Calculated properties

Within MACE-MPA-0 (machine-learned potential), AgH (P63mc) is found to have a lowest zone-center optical phonon frequency (negative if imaginary) of 59.77 cm-1.